DFT results

- GaP in F-43m, intrinsic stacking fault on (111), under 3% compressive strain along the plane's normal, counting the work against that constant stress: r²SCAN expansion normal to the fault 0.047 Å, step in an electron's potential energy across the fault (going towards the cation face) -0.013 eV
- CuAl2 in I4/mcm, randomly placed interstitial N atoms, 6.2 per 100 lattice sites, atoms at rest, averaged over directions: PBEsol + Kubo-Greenwood (remark: not checked against measurements) residual resistivity 52.7 μΩ cm, residual resistivity per defect concentration 8.5 μΩ cm per % of sites
- pair of neutral P and Se atoms in vacuum, lowest state found, impact parameter b = 0, vs. Ecm: scalar-relativistic Hartree-Fock (remark: not checked against measurements) distance of closest approach (at 1000 eV) 0.507 Å, distance of closest approach (at 3000 eV) 0.3324 Å
- AlH₂(Me-amd) on Al/Rh-terminated RhAl(110), Me-amd: N,N'-dimethylacetamidinate: RPBE//rev-vdW-DF2 (remark: the same calculation in rev-vdW-DF2 missed its lab check on binding energies) harmonic free energy of adsorption at 10 Pa (200 °C) -1.19 eV, harmonic free energy of adsorption at 10 Pa (300 °C) -0.92 eV, harmonic free energy of adsorption at 10 Pa (400 °C) -0.66 eV
- zinc blende GaN with Zn on 8.33% of the cation sites and Ta on 4.17% of the cation sites, stress-free, one quasi-random Ga42Zn4Ta2N48 cell: LDA (remark: not checked against measurements) energy relative to the wurtzite phase 44.2 meV per formula unit
- Cu in Fm-3m, solute Ag on the (111) surface, unreconstructed, with the B step (close-packed, with a triangular microfacet), on the vicinal (332) surface with terraces 11.7 Å wide, one Ag per 7.6 Å of step, with Ag as an adatom on the terrace, in an hcp hollow: PBEsol height above the unrelaxed terrace 2.01 Å, shortest Ag-Cu distance 2.53 Å
- baddeleyite-type hafnium dioxide, H atom occupying an O lattice site (H_{O}), 4e site, 3 Hf + 1 O neighbors, mean distance 2.19 Å: r2SCAN with HSE06 band edges (remark: this method missed its lab check) highest stable charge 1 e, lowest stable charge -1 e
- initially clean rutile TiO₂(110) with 7.8 O atoms per nm² each replaced by 2 Cl atoms, 1.15 nm² slab cell: HSE06//r2SCAN+rVV10 (remark: a rebuilt layer, which a real surface needn't reach; sensitive to the slab's thickness) highest occupied level of the slab's upper half (relative to vacuum) -8.69 eV, lowest unoccupied level of the slab's upper half (relative to vacuum) -5.95 eV
- bare W(110) versus amorphous Si₃N₄ with 4.3 NH₂ and 4.3 NH per nm², initial uptake of Mo(CO)6 after the inhibitor 3-hexyne (100 Pa; a full layer wherever it stays), at 10 Pa precursor: transition-state theory on r2SCAN+rVV10 (no better than guessing on published processes) (remark: this method missed its lab check on sticking probabilities; first steps on ideal surfaces, not a film's selectivity; one patch of a glass that a learned potential made; the limits are for a further step that takes 1 s or no time; the slab has a lower form; this approach missed its lab check on selectivity; uptake on W(110) is rough) lower limit of log10 of the uptake rate on W(110) over that on Si3N4 (250 °C) -12.8, lower limit of log10 of the uptake rate on W(110) over that on Si3N4 (350 °C) -13.2, upper limit of log10 of the uptake rate on W(110) over that on Si3N4 (250 °C) -11.1, upper limit of log10 of the uptake rate on W(110) over that on Si3N4 (350 °C) -9.7
- boron-doped wurtzite Ga₀.₇₅Sc₀.₂₅N (2.08% of cation sites), 0 GPa, one Ga₃₅Sc₁₂BN₄₈ quasirandom supercell, lowest of the unconstrained ferroelectric switching paths found, 48 formula units: HSE06 on r2SCAN+rVV10 geometries theoretical band gap (at the transition state) 3.32 eV
- amorphous Si3N4 with 4.3 NH2 and 4.3 NH per nm², tricarbonyl(2,3-dimethylbutadiene)ruthenium adsorbed, 1.16 nm² cell, gas at 10 Pa: transition-state theory on r2SCAN+rVV10 (remark: not checked against measurements; one patch of a glass that a learned potential made; the slab has a lower form) log10 of the equilibrium fractional coverage by the intact molecule, ignoring reactions (250 °C) -7.3
- alpha-quartz silicon(IV) oxide in No. 154, interstitial K (Kᵢ): HSE06 distance from the K atom to its nearest neighbour, O (charge +1) 2.44 Å
- CO-precovered (3.6 nm⁻²), Si-terminated CoSi₂(111) with adsorbed CO₂, slab cell with a surface area of 1.12 nm²: optB88-vdW//rev-vdW-DF2 (remark: the same calculation in rev-vdW-DF2 missed its lab check on clean surfaces) adsorption energy (negative if bound) -0.81 eV, change in adsorption energy from the clean surface (positive if weaker) -0.18 eV
- non-crystalline InGaZnO₄ with 6.9 surface OH groups per square nanometer, reaction O-H* + Ru(tmm)(CO)3 → O-Ru(CO)3(tmm·H)* (Ru(tmm)(CO)3 = tricarbonyl(trimethylenemethane)ruthenium) at a full inhibitor layer of (dimethylamino)trimethylsilane (bound by SiMe3(NMe2) + H* → SiC3H9* + C2H7N; 3.4 per nm²), less one molecule per cell,, 1.16 nm² surface unit cell, gas-phase pressure of 10 Pa: transition-state theory on HSE06-D3(BJ)//r2SCAN+rVV10 (remark: not checked against measurements; from a constrained structure, not a true saddle; one patch of a glass that a learned potential made; the product can fall back, so it assumes a further step that takes 1 s; the slab has a lower form; the true top may be higher; with estimated vibrations) log10 of the net rate per site in s⁻¹, ignoring competing reactions (150 °C) -31.2, log10 of the net rate per site in s⁻¹, ignoring competing reactions (250 °C) -27.9, log10 of the net rate per site in s⁻¹, ignoring competing reactions (350 °C) -25.6
- ferroelectric Pca21-phase Hf₀.₂₅Zr₀.₇₅O₂ with uncompensated V_O (4.69% of O sites), fully relaxed, single Zr₂₄Hf₈O₆₁ SQS: HSE06 (remark: not checked against measurements) mean static permittivity (at fixed strain) 23.6, mean optical permittivity 5.16, static permittivity along the long axis a (at fixed strain) 20.6, static permittivity along b (at fixed strain) 25.2, static permittivity along the polar axis c (at fixed strain) 24.9
- Al-doped polar orthorhombic Hf₀.₅Zr₀.₅O₂ (Pca2₁) with Al on 6.25% of cation sites and charge-compensating vacancies on 1.56% of O sites, unstressed, a single quasi-random Hf₁₅Zr₁₅Al₂O₆₃ supercell, uniform P reversal in which polar and spacer layers trade places: LDA (remark: not checked against measurements) switching barrier 44.0 meV per formula unit, energy of the reversed state relative to the start, with the dopants left in place 26.8 meV per formula unit, spontaneous polarization (half the charge switched along c) 47.1 μC/cm²
- transition state of the gas-phase reaction Hf(CH3)2Cp2 + Si(NH2)4 → Hf(CH3)(NH2)Cp2 + Si(CH3)(NH2)3, singlet path; second reactant: a molecular model of an amino group; surface modeled: silicon nitride: ωB97X-D3(BJ) (remark: another of the model's groups binds in the highest saddle, which may lie too low) Hf-C distance (breaking bond) 2.55 Å, Hf-C Mayer bond order (breaking bond) 0.64, Si-N distance (breaking bond) 1.78 Å, Si-N Mayer bond order (breaking bond) 0.98, Hf-N distance (forming bond) 2.37 Å, Hf-N Mayer bond order (forming bond) 0.51
- gas-phase reaction YCp2(NEtMe) → YCp2 + NEtMe: ωB97M-V//PBE0-D3(BJ) (remark: not checked against measurements) bond dissociation enthalpy at 298 K 355.7 kJ/mol, Gibbs energy of reaction at 298 K and 1 bar 295 kJ/mol, Gibbs energy of reaction at 500 K and 1 bar 252 kJ/mol, Gibbs energy of reaction at 700 K and 1 bar 211 kJ/mol
- amorphous In-Ga-Zn oxide (In:Ga:Zn = 2:1:1), O atom (bonded to 3 In and 1 Ga; to 2 In and 1 Ga without the defect; 3.02 Å from the defect) at interstitial H (charge -1; as a hydroxyl; nearest metals In at 2.8 Å, In at 2.8 Å, In at 2.9 Å, In at 3.0 Å and In at 3.1 Å): LAK on r2SCAN geometries (remark: such values missed their lab check; a learned potential made the glass; it may ionize in a larger cell; metals trap two of the electrons, and in HSE06 such forms are almost never as stable as charge +1; includes a lasting rearrangement of the glass) quadrupole coupling C_Q of ¹⁷O -3.60 MHz
- parallel bilayer of WSi2N4 on MoSi2N4 with its upper layer shifted 7/12 of the cell's long diagonal from AbBcBbA AbBcBbA stacking, sites lettered from the bottom, anions in capitals, strained to a common lattice, AbBcBbA BcCaCcB is at 1/3: r2SCAN+rVV10 (remark: not checked against measurements) energy relative to AbBcBbA BcCaCcB stacking 6.97 meV per unit cell, interlayer spacing between the facing atomic planes 3.043 Å, electrostatic potential step (vacuum above minus below) -85.6 mV
- amorphous ZrO2 between TiN(001) electrodes, O atom (bonded to 3 Zr at 2.06 to 2.21 Å; 4.3 Å into the amorphous ZrO2 from the electrode's outer plane) in a stack: PBEsol ΔSCF on r2SCAN geometries (remark: atoms' shifts narrowly missed their lab check; one small model of the interface; the stack has a lower, rebuilt form; the shift's zero is unsure by a few tenths of an eV) core-level O 1s binding-energy shift (relative to the mean line 3 to 5.5 Å from the metal in the amorphous ZrO2) 0.08 eV, initial-state part of the O 1s shift (relative to the mean line 3 to 5.5 Å from the metal in the amorphous ZrO2) 0.05 eV, final-state (screening) part of the O 1s shift (relative to the mean line 3 to 5.5 Å from the metal in the amorphous ZrO2) 0.03 eV
- HF-covered Si(100), 5.1 molecules/nm² adsorbed on the clean p(2×2) buckled-dimer reconstruction, removal of one surface atom as SiF2(g), 1.18 nm² slab cell: rev-vdW-DF2//r2SCAN+rVV10 (remark: not checked against measurements; a rebuilt layer, which a real surface needn't reach; an upper bound) removal energy (at the easiest site found, with any ligands taken from the surface) 2.66 eV
- SiMe3(OEt) adsorbed on TiN(111), with a full layer of O in the places of the next N, and H on one O in three, coverage 1.08 per nm², intact: r2SCAN+rVV10 (remark: not checked against measurements; an idealized termination) adsorption energy (negative if bound) -1.00 eV
- clean Mo(110) surface, inhibitor layer of acetic acid (bound by AcOH → C2H3O* + O* + ½ H2), in-plane cell area 1.54 nm²: rev-vdW-DF2//r2SCAN+rVV10 (remark: r2SCAN+rVV10 missed its lab check on layers' densities and losses; the first product reacted further) saturation coverage (until sites run out or further molecules gain over 1.7 eV less than the first) 3.9 molecules per nm²
- the gas-phase dissociative electron attachment e⁻ + CHI → CH⁻ + I: CCSD(T)//ωB97X-D3(BJ) (remark: not checked against measurements; a ground state's spin is unsure; spin-contaminated) thermochemical threshold energy at 0 K 1.44 eV
- single Pb atom on freestanding pristine monolayer 1T-PtSe₂: r2SCAN+rVV10 (remark: not checked against measurements) barrier to pass through the sheet from where it lands 2.66 eV, barrier to pass through the sheet from its deepest site 2.91 eV
- Ag substituting for Al at the Σ5 (210)[001] symmetric tilt grain boundary in L12 Al3Sc, substituting on the most compressed Al site, one solute atom per 1.12 nm²: r²SCAN (remark: not checked against measurements) segregation energy from a substitutional site in bulk Al3Sc (negative if bound) -0.03 eV
- Si dangling bond back-bonded to three O atoms near the interface of SiO₂ on Si₀.₇₅Ge₀.₂₅(001) strained to Si, 3.6 Å into the amorphous SiO2 from interface 2, total charge 0, reaction: Si• + HCl → Si-Cl + H: HISS (remark: one path at one site in one model; the released atom ends up bonded, not free; an end point may not be fully relaxed; not checked against measurements) energy of the initial state relative to the neutral dangling bond alone and HCl in the gas -0.04 eV, energy of the transition state relative to the neutral dangling bond alone and HCl in the gas 0.39 eV, energy of the final state relative to the neutral dangling bond alone and HCl in the gas -1.44 eV, reaction energy from separated reactants to separated products -0.46 eV
- a 5-atom Ta cluster on Ti(0001), lowest form found, unreacted with the surface: PBEsol (remark: the same calculation in r2SCAN+rVV10 missed its lab check; the program warned about an electronic state; the slab's magnetism may be an artefact) binding energy per atom against isolated adatoms (positive if bound) 1.15 eV, energy to detach one atom as an isolated adatom 1.45 eV, energy per atom relative to the bulk metal 0.91 eV, binding energy per atom against free atoms (positive if bound) 8.02 eV, energy to split into adsorbed clusters of 3 and 2 atoms 1.36 eV
- Al3 Ni2 in No. 164, Si atom occupying a Ni lattice site (Si_{Ni}): RPBE (remark: not checked against measurements) formation energy relative to that of Si's most stable site (extreme Ni-rich limit, where a native defect costs no energy) 1.43 eV, formation energy relative to that of Si's most stable site (extreme Al-rich limit, where a native defect costs no energy) 0.00 eV, formation energy relative to that of Si's most stable site (chemical potentials midway between their two extremes) 0.68 eV
- polar orthorhombic (space group No. 29) HfO₂ co-substituted with Gd (3.12% of cation sites) and Sc (3.12% of cation sites) plus compensating O-site vacancies (1.56% of O sites), fully relaxed, single Hf₃₀GdScO₆₃ SQS: r2SCAN+rVV10 (remark: not checked against measurements) mean optical permittivity 4.68
- SiFI3 adsorbed on Si-terminated IrSi(011) (axes b < a < c): rev-vdW-DF2 (remark: this method missed its lab check; some starts fell apart, so it may be short-lived) adsorption energy (negative if bound) -0.83 eV, formation energy (against HF(g), SiH4(g), HI(g) and H2(g)) -3.99 eV